First-principles data

Crystal & Symmetry & System & Method & Remark & Result \\
\hline
La3Nb0.5Sb0.5O7 & Cmcm & random alloy & r2SCAN meta-GGA & The cell didn't keep the structure that is given, since the atoms of one kind of site moved 0.12 Å together, so its values are those of a distorted form & ΔHf -3.37 eV per atom \\
L10 MnIr & P4/mmm & dilute Ta solute & r2SCAN meta-GGA & it replaces Mn & enthalpy of solution at saturation 0.20 eV; volume change of the host lattice 7.5 Å³ per solute atom \\
C15 ZrMo₂(110) surface & Fd-3m, cubic & outermost layer ZrMo, subsurface Mo & r2SCAN meta-GGA & - & E_vac − EF 3.84 eV \\
CaAlSiO₄F & C2/c, monoclinic & B on the Si site (BSi) & HSE06 hybrid DFT & - & (0/-1) defect level above the top of the valence band 1.55 eV; (0/-1) defect level below the bottom of the conduction band 5.72 eV \\